Simulation summary

crystal, space group, functional, remark, result, experiment
Ga15Si2N15, R3m, DFT (r2SCAN), -, bulk modulus B0 180 GPa, -
Pt4NiCo, P3m1, DFT (r2SCAN), the magnetic order is undecided, largest local moment 2.18 Bohr magnetons; saturation magnetization 0.00 T; magnitude of the spin polarization at the Fermi level 0.00 %; ferromagnetic stabilization energy relative to the lowest competing magnetic order -1 meV per magnetic atom, -
WYSbO6, P2/c, DFT (r2SCAN), -, bulk modulus B0 51 GPa, -
(100)-oriented Cs8Mo3O16As surface, P-1, DFT (r2SCAN), "on (100), C next to Cs, H to O", r2SCAN final-state (FS) energy of CH4 split into neighbouring adsorbates -0.39 eV, -
delafossite AlAuO2, R-3m, G0W0 with spin-orbit coupling, -, theoretical band-gap energy 1.7 eV, -
MoSi, P4/nmm, DFT (r2SCAN), -, bulk modulus B0 234 GPa, -
Mg3Tl2Te4, P-3m1, r2SCAN+rVV10, -, theoretical band-gap energy 0.0 eV, -
platinum diantimonide (PtSb2), Pnnm, r2SCAN+rVV10, -, density 10.31 g/cm³; E_coh 4.42 eV/atom; density of states at the Fermi level 0.168 per eV per atom, PtSb2 (Pa-3): density 10.964 g/cm³ (300 K)
In2Au11Ag7, Pmm2, DFT (r2SCAN), -, modulus of elasticity in shear 27 GPa; elastic modulus (E) 74 GPa, -
Th2KS4, P21/m, DFT (r2SCAN), -, E_f -2.0 eV/atom, -
AlGa3Ba12Te2O24, Amm2, r2SCAN+rVV10, -, magnetization M 0.0 μB/atom, -
stannous sulfide (SnS), P213, hybrid DFT (HSE06), -, theoretical band-gap energy 2.1 eV, "SnS (phase not stated): band gap 1.1 eV (indirect, bulk)"
ScZnCuO3, R3m, hybrid DFT (HSE06), -, theoretical minimum direct band gap 3.86 eV; density 4.91 g/cm³; E_hull (compound itself excluded from the hull) 3 meV/atom, -
TiNbO7P, P21, DFT (r2SCAN), -, density 4.11 g/cm³; E_hull (compound itself excluded from the hull) 51 meV/atom; E_coh 6.27 eV/atom, -
Al16Ga8In7AuO48, P2, hybrid DFT (HSE06), -, magnetization M 0.0 μB/atom, -
BiSb3O6, P-1, DFT (r2SCAN), -, E_f -1.4 eV/atom, -